Simulation summary

HF/MgO(100) (5.7 molecules nm⁻² adsorbed on the clean surface), surface unit cell of 1.41 nm² by r2SCAN+rVV10 (remark: a rebuilt layer, which a real surface needn't reach; from a provisional projection) -> avg. ICOHP (O–Mg back bonds, intact), before modification, surface O binding 1 added H -1.47 eV, mean ICOHP of the intact O–Mg back bonds after modification, for surface O bonded to 1 added H -1.43 eV